According to hybrid DFT (HSE06), a 2D form of Sb₂AsS₂ has an ionization energy of 4.89 eV.
At the hybrid DFT (HSE06) level, NaBeSb (space group P6₃/mmc, hexagonal) shows a theoretical band gap of 1.45 eV.
At the HISS+SOC level, the (101̄0) facet of Cs₂ThI₆ (space group P3̄m1, trigonal) (thickness t = 7.2 Å) shows a theoretical smallest direct gap of 4.320 eV.
At the hybrid DFT (HSE06) level, the point defect Al_Ge (site 1 of 3) in Ti₃Nb₃Ge₄ (space group C2, monoclinic) (1 of 12 replaced) shows a substitution energy of 0.81 eV.
At the GAM level, the (010) facet of PrIrGe (space group Pnma, orthorhombic) (thickness t = 4.4 Å) shows a net moment of 0.88 μB/atom.
According to hybrid DFT (HSE06), RuRh₂ (space group P3̄m1, trigonal) has a theoretical band gap of 0.00 eV.
According to PET-MAD-S 1.6 (machine-learned potential), InPS₂Se₂ (space group C2, monoclinic) has a volume of 27.0 Å³/atom.
At the DFT (r2SCAN) level, the point defect Ca_Mg in MgMoF₅ (space group C2/c, monoclinic) (1 of 4 replaced) (remark: not the ground state) shows a net spin moment of the cell of 12 μB and a largest spin moment on one atom of 1.962 μB.
According to hybrid DFT (HSE06), Ge₄C (space group C2/m, monoclinic) (remark: doubtful: it includes the strain energy of another functional's geometry) has an energy of formation of 0.40 eV/atom.
According to HISS, the (110) facet of Fe₂CoPtB₂ (space group Fmm2, orthorhombic) (thickness t = 5.5 Å) (remark: doubtful: it includes the strain energy of another functional's geometry) has a surface energy of 1.90 J/m2.
At the hybrid DFT (HSE06) level, the (100) surface of Cs2MgCl4 (space group I4/mmm) (12.6 Å film) shows a theoretical band gap of 5.23 eV.
According to HISS, the neutral point defect Mg_Ir in Mg₃La₃Ir₂Au (space group P31m, trigonal) (27-site supercell) has a density of states within about 0.4 eV of the Fermi level of 0.571 states/eV per atom.
According to DFT (LDA), TeAsCl (space group P6₃mc, hexagonal) (remark: doubtful: it includes the strain energy of another functional's geometry) has an energy of formation of -0.42 eV/atom.
At the SOGGA level, the point defect Bi_Pd in L12 PdCu₃ (1 of 8 replaced) shows a density of states within about 0.4 eV of the Fermi level of 0.315 states/eV per atom.
At the hybrid DFT (HSE06) level, LiZrRhPb (space group F4̄3m, cubic) shows a theoretical widest gap near the Fermi level of 1.579 eV and a theoretical gap between filled and empty levels of 1.579 eV.
At the DFT (PBEsol) level, LiNbRhIn (space group F-43m) shows a bulk modulus of 153 GPa.